DFT results

Calculations on the reaction N2H4* + O* → NH2NH* + OH* on Ru(0001) precovered with 9.8 O per nm² (1.02 nm² cell) with rev-vdW-DF2 (remark: this method missed its lab check on clean surfaces' barriers; the layer rearranges into a higher form than its reference, and a lower one may exist) yield an activation barrier from the separately adsorbed reactants of 0.77 eV, a reverse activation barrier from the separately adsorbed products of 0.95 eV and an energy of the transition state less that on the clean surface, both relative to the gas of 0.88 eV.
Calculations on the elementary step cyclo[CCCH2CHCHCHCH2CH]* + O* -> cyclo[CCCH2CHCHCCH2CH]* + OH* on the Rh(211) surface with optB88-vdW//rev-vdW-DF2 (remark: the same calculation in rev-vdW-DF2 missed its lab check) yield an activation barrier from the separately adsorbed reactants of 2.07 eV.
With rev-vdW-DF2, we obtain for the reaction MoO2Br2* + BH2* → MoO2Br* + BH2Br* on Mo(111) (remark: this method missed its lab check; only an estimate, as no saddle converged; a reactant or product has no intact minimum) an activation barrier from the separately adsorbed reactants of 1.57 eV.
Calculations on H abstraction from NH3* by Me-amd* yielding NH2* and HMe-amd* on the (111) surface of iridium (HMe-amd: N,N'-dimethylacetamidine, Me-amd: N,N'-dimethylacetamidinate) with RPBE//rev-vdW-DF2 yield an activation barrier from the separately adsorbed reactants of 1.29 eV.